First-principles data

Formula	Space group	Theory	Conduction-band density of states effective mass [m0]	Smallest principal value of the conduction-band effective mass tensor [m0]	Electron effective mass in the heaviest direction [m0]	Energy of the next band above the CBM at the same k-point, relative to the CBM [eV]	Density of states effective mass of holes mdh [m0]	Smallest principal effective mass of holes [m0]
ordered MnSe0.8S0.2	#166	r²SCAN+rVV10	3.21	1.22	3.48	0.05	0.83	0.32